Bi3NiLa5 (P-62m); r²SCAN; maximum atomic magnetic moment μ_max 0.23 μB; Js 0.00 T; magnitude of the spin polarization at the Fermi level 0.00 %; E(lowest non-FM order) − E(FM) -7 meV per magnetic atom
Nd7O8Te2 (I4mm); r2SCAN+D4 (remark: 4f moments left out; the magnetic order is undecided); maximum atomic magnetic moment μ_max 0.03 μB; Js 0.02 T; magnitude of the spin polarization at the Fermi level 8 %
Sc3ZrN (R3m); r²SCAN (remark: the magnetic order is undecided); maximum atomic magnetic moment μ_max 0.47 μB; Js 0.12 T; magnitude of the spin polarization at the Fermi level 11 %; E(lowest non-FM order) − E(FM) 3 meV per magnetic atom
Cr23OsO72 (Pm); r2SCAN+rVV10 (remark: the magnetic order is undecided); maximum atomic magnetic moment μ_max 0.41 μB; Js 0.02 T
MnN (P4/mmm); r²SCAN; maximum atomic magnetic moment μ_max 3.38 μB; Js 0.08 T; magnitude of the spin polarization at the Fermi level 1 %; E(lowest non-FM order) − E(FM) -121 meV per magnetic atom [lab value: MnN (θ, tetragonally distorted rocksalt, I4/mmm): ordered moment 3.3 μB (for Mn, 298 K, neutron powder diffraction)]
NiFeB (Fmmm); r²SCAN; maximum atomic magnetic moment μ_max 2.33 μB; Js 1.10 T; magnitude of the spin polarization at the Fermi level 50 %; E(lowest non-FM order) − E(FM) 56 meV per magnetic atom
Li6UZr2N6 (P-31m); r²SCAN; maximum atomic magnetic moment μ_max 1.19 μB; Js 0.00 T; E(lowest non-FM order) − E(FM) -24 meV per magnetic atom
Zr2ScCsSbTe (P4mm); r²SCAN; maximum atomic magnetic moment μ_max 0.76 μB; Js 0.00 T; magnitude of the spin polarization at the Fermi level 0.00 %; E(lowest non-FM order) − E(FM) -103 meV per magnetic atom
orthorhombic FeNdO3; r2SCAN+U (remark: 4f moments left out); maximum atomic magnetic moment μ_max 3.93 μB; Js 0.00 T; E(lowest non-FM order) − E(FM) -228 meV per magnetic atom [lab value: ordered moment 4.57 μB (for Fe, 43 K), saturation magnetisation 0.00616 T (orthoferrite, weak net moment of canted antiferromagnet)]
FeAl8Mo7O24 (Cm); r2SCAN+U (remark: the magnetic order is undecided); maximum atomic magnetic moment μ_max 3.94 μB; Js 0.20 T; E(lowest non-FM order) − E(FM) -61 meV per magnetic atom
Nb4RbO10 (C2/m); r²SCAN (remark: the magnetic order is undecided); maximum atomic magnetic moment μ_max 0.19 μB; Js 0.04 T; magnitude of the spin polarization at the Fermi level 44 %
Cr2Ti2V2O9 (P-3c1); HSE; maximum atomic magnetic moment μ_max 2.41 μB; Js 0.00 T
Ni7CuLa16O32 (P-1); r2SCAN+U (remark: the magnetic order is undecided); maximum atomic magnetic moment μ_max 1.61 μB; Js 0.02 T; E(lowest non-FM order) − E(FM) -81 meV per magnetic atom
V2PaGe2C (P4/mmm); r²SCAN (remark: the magnetic order is undecided); maximum atomic magnetic moment μ_max 0.33 μB; Js 0.04 T; magnitude of the spin polarization at the Fermi level 24 %; E(lowest non-FM order) − E(FM) 2 meV per magnetic atom
GaCa8Ge3 (Pm-3m); GGA-PBEsol (remark: the magnetic order is undecided); maximum atomic magnetic moment μ_max 0.22 μB; Js 0.03 T; magnitude of the spin polarization at the Fermi level 84 %
Al4Ni3YO12 (Im-3); r²SCAN; maximum atomic magnetic moment μ_max 0.85 μB; Js 0.20 T; E(lowest non-FM order) − E(FM) 1 meV per magnetic atom
Ba12MoSn2SbP12 (P1); r2SCAN+rVV10; maximum atomic magnetic moment μ_max 1.09 μB; Js 0.00 T; E(lowest non-FM order) − E(FM) -5 meV per magnetic atom
CoFeB8 (P2/m); r²SCAN; maximum atomic magnetic moment μ_max 0.80 μB; Js 0.25 T; magnitude of the spin polarization at the Fermi level 53 %; E(lowest non-FM order) − E(FM) 45.8 meV per magnetic atom
CoMn (Cmmm); r²SCAN; maximum atomic magnetic moment μ_max 3.39 μB; Js 0.00 T; magnitude of the spin polarization at the Fermi level 0.00 %; E(lowest non-FM order) − E(FM) -93 meV per magnetic atom
manganochromite (Cr2MnO4); r²SCAN; maximum atomic magnetic moment μ_max 3.93 μB; Js 0.31 T; E(lowest non-FM order) − E(FM) -46 meV per magnetic atom [lab value: saturation moment per atom 0.176 μB]
Ce2Sr3O6 (C2/m); r²SCAN (remark: the magnetic order is undecided); maximum atomic magnetic moment μ_max 0.93 μB; Js 0.12 T; E(lowest non-FM order) − E(FM) 0.0 meV per magnetic atom
Zr2YN (P-3m1); r²SCAN; maximum atomic magnetic moment μ_max 0.10 μB; Js 0.00 T; magnitude of the spin polarization at the Fermi level 0.00 %; E(lowest non-FM order) − E(FM) -52 meV per magnetic atom
V2La2BaO7 (I4/mmm); r²SCAN; maximum atomic magnetic moment μ_max 1.37 μB; Js 0.00 T; E(lowest non-FM order) − E(FM) -49 meV per magnetic atom
double perovskite IrSm2NaO6; r²SCAN (remark: 4f moments left out; the magnetic order is undecided); maximum atomic magnetic moment μ_max 0.86 μB; Js 0.18 T; E(lowest non-FM order) − E(FM) -4 meV per magnetic atom